Simulation summary

Formula & Space group & Case & Functional & Result \\
\hline
PtRhCo8 & P2_1/m & m/n superlattice, m = 2, n = 2 & r2SCAN meta-GGA & electronic DOS in a window of about ±0.4 eV centered on the Fermi energy 0.891 states/eV per atom; spin polarisation near the Fermi level -68.54 %; maximum spin magnetic moment on a single atom 1.932 μ_B \\
HfZrTiRuN4 & P2/m & m/n superlattice, m = 1, n = 1 & GGA-PBEsol & volume per atom 11 Å3/atom \\